DFT results

With PBE0-D3(BJ)/SMD//B3LYP-D4, we obtain for the wet chemical oxidation of the Cd-S bond in CdS (cluster model Cd(OH)(H2O)2-SH) by aqueous Br2 (microsolvated by 3 additional H2O, c(etchant) = 1 mol/L, oxidation in multiple steps) (remark: this method missed its lab check; includes the metal's uptake of water; the metal may hold too few waters) a G(reactant complex) − G(separated reactants) at 25 °C of -2.6 kJ/mol, a relative Gibbs free energy of INT1 vs. separated reactants (bond intact, no new non-water group on the metal, 25 °C) of -44.6 kJ/mol, a ΔG(TS2) vs. separated reactants (Br–Br cleavage, 2 H transfers, 25 °C) of -46.4 kJ/mol, a relative free energy of the second intermediate (reference: separated reactants), bond not yet broken, oxidant already split, no new ligand apart from water on the metal, 25 °C of -149.2 kJ/mol, a Gibbs energy ΔG of transition state 3 (cadmium–bromine bond formation) at 25 °C with respect to the reactants at infinite separation of -144.3 kJ/mol and a Gibbs energy of the third intermediate relative to the separated reactants (with the bond whole and a new group other than water on the metal after the oxidant has split, 25 °C) of -173.3 kJ/mol. Calculations on a Ga atom (bonded to 1 H at 1.66 Å, 3 N at 1.97 to 2.04 Å and 1 O at 2.01 Å; bonded to the added H; 0.8 Å into the Al0.25Ga0.75N from the interface at the Ga face (0001) of Al0.25Ga0.75N) at interstitial H (charge -1; 0.3 Å into the amorphous Al2O3 from the interface at the Ga face (0001) of Al0.25Ga0.75N) in a stack of Al2O3 layer on the (0001) surface of Al0.25Ga0.75N with HSE06 ΔSCF (remark: atoms' shifts narrowly missed their lab check; one small model of the interface; the glass has partly ordered) yield a Ga 2p binding energy shift referenced to the average in the interior of defect-free Al0.25Ga0.75N of -0.36 eV.